First-principles data

TiCl4 on pristine rutile-type TiO2(110), coverage 0.87 per nm², reacted: split into TiCl2 (on O) and 2 × Cl (on Ti), 2 Ti-Cl bonds opened / HSE06-D3//r2SCAN+rVV10 (remark: not checked against measurements; depends on the slab's thickness; other products may be lower) / adsorption energy with surface reaction, referenced to the gas-phase molecule (exothermic negative) -2.43 eV
AlMe2Cl adsorbate on Si(100)-(2×1) with every dimer atom carrying one Cl, coverage 0.85 per nm², reacted: split into AlCH3Cl2 (with Cl from the surface, unbound) and CH3 (on Si), 1 Al-C bond opened / RPBE-D3//r2SCAN+rVV10 (remark: not checked against measurements; counts from the monomer, though the vapour can be largely dimers; other products may be lower) / adsorption energy with surface reaction, referenced to the gas-phase molecule (exothermic negative) -1.11 eV